Calculated properties

H at an interstitial site in amorphous In-Si oxide (In:Si = 14:1 at. ratio), number of atoms: 152, sample index: 5; DFT-r2SCAN (remark: a learned potential made the glass; the activation energy is too high, to judge by measurements on In-Ga-Zn oxides); long-range migration barrier from the deepest site (charge +1) 1.31 eV